{"formula": "intermetallic Fe6Co5Pd", "sg": "P-3m1, No. 164", "xc": "HISS", "remark": "doubtful: the cells may be in different spin or electronic states, so their differences needn't come from the stated change", "density of states within about 0.4 eV of the Fermi energy [states/eV per atom]": 0.309, "spin polarization near the Fermi level [%]": -38.85, "maximum local spin moment [μB]": 3.565}